DFT results

Formula, Symmetry, System, Functional, Remark, Result
YPd2Al, P6_3/mmc, -, HSE12s, -, density of states within about 0.4 eV of the Fermi energy 0.477 states/eV per atom
Zr6CuSb2, P-62m, "indium atom occupying an antimony lattice site, 25% In-doped", HSE03, -, density of states within about 0.4 eV of the Fermi energy 0.750 states/eV per atom
AgMnSe2, R3m, -, HSE06, not the ground state, density of states within about 0.4 eV of the Fermi energy 0.285 states/eV per atom; spin polarisation near the Fermi level 98.74 %; largest on-site spin moment 4.177 μ_B
Ag2MnSbSe4, Pmn2_1, -, LDA, -, density of states within about 0.4 eV of the Fermi energy 0.320 states/eV per atom; spin polarisation near the Fermi level 76.20 %; largest on-site spin moment 3.836 μ_B